DFT results

gas-phase reaction LaCl3(NH3) → LaCl3 + NH3 by a collision-limit estimate on ωB97M(2)//PBE0-D3(BJ) (remark: not checked against measurements) => log₁₀ of the upper-bound high-pressure-limit rate coefficient in s⁻¹ at 200 °C 4.1, log₁₀ of the upper-bound high-pressure-limit rate coefficient in s⁻¹ at 300 °C 6.4, log₁₀ of the upper-bound high-pressure-limit rate coefficient in s⁻¹ at 400 °C 8.0
HfN (Fm-3m), Ag diffusing by the vacancy mechanism, N-site substitutional–vacancy pair, vacancy also on the N site by PBEsol on r2SCAN geometries (remark: the same calculation in r2SCAN missed its lab check) => diffusion activation energy at constant vacancy concentration 3.20 eV
Ir (Fm-3m), freestanding 0.68 nm (110) film, slab of 5 atomic layers, ordered Cl adlayer (9.5 atoms/nm²) on the top surface, 300 K, transport along [1-10] by PBEsol on rescaled r2SCAN geometries (remark: not checked against measurements; functionals differ widely on its moments; the adsorbed atoms are so close that they probably repel and overlap) => ballistic conductance per unit width 14.6 G₀/nm, ballistic Landauer conductance per cross-sectional area G/A 1.66 ×10¹⁵ S/m², Sharvin conductance per unit area relative to the bulk value 0.814, electrical conductivity normalized to the bulk value for the same constant relaxation time 0.497, ballistic conductance ratio G/G_clean (same crystallographic direction) 0.944
amorphous HfO2 with 6.7×10¹⁴ OH/cm², reaction O-H* + Hf(NEtMe)4 → O-Hf(NEtMe)3* + HNEtMe (Hf(NEtMe)4 = tetrakis(ethylmethylamido)hafnium) at a full inhibitor layer of acetylacetone (enol) (bound by Hacac + OH* → C5H7O2* + H2O; 3.3 per nm²), less one molecule per cell,, 1.19 nm² slab cell, gas phase at 10 Pa by transition-state theory on HSE06-D3(BJ)//r2SCAN+rVV10 (remark: not checked against measurements; crowded by its periodic images; one patch of a glass that a learned potential made; with estimated vibrations) => log10 of the net rate per site in s⁻¹ at 150 °C, ignoring competing reactions -19.2, log10 of the net rate per site in s⁻¹ at 250 °C, ignoring competing reactions -17.2, log10 of the net rate per site in s⁻¹ at 350 °C, ignoring competing reactions -15.8
1,2,4-triazole adsorbed on dried amorphous SiO2, with strained, exposed Si and 1.4 free OH per nm², molecularly adsorbed at 0.69 per nm² by r2SCAN+rVV10 (remark: one small patch, and a learned potential made the glass; the surface is metastable, as it has a lower form) => shortest N-Si bond length between adsorbate and surface 1.88 angstrom, largest C-N bond length change, adsorbed minus free molecule -0.019 angstrom, largest Δd(N-N) on adsorption 0.007 angstrom, largest C-H bond length change, adsorbed minus free molecule -0.001 angstrom
β-Si3N4 (P6_3/m), Bi(Si) defect by DD-RSH-CAM (remark: a further charge may be stable; this method missed its lab check) => highest thermodynamically stable charge state 1 e
water molecule taken up intact or as two OH groups by a loosely packed amorphous InGaZnO4 network of density 5.24 g/cm³, at a site beside a void where it rests at charge 0 as two hydroxyls, with O bonded to Ga at 1.89 Å, In at 2.20 Å, and O bonded to Zn at 2.11 Å, Zn at 2.12 Å, In at 2.28 Å, Fermi level at the conduction band minimum, against water vapour by HISS (remark: a learned potential made the glass; not checked against measurements, and a related check on crystals missed; without dispersion; one site in one model; includes a lasting rearrangement of the glass) => energy of formation for charge state 0 -1.35 eV
S-doped Σ9 (114)[1-10] symmetric tilt grain boundary in bcc Mo, area per solute atom of 0.84 nm² by DFT-r2SCAN (remark: this method missed its lab check) => lowest segregation energy, referenced to a substitutional site in bulk Mo (negative values favour segregation) -2.85 eV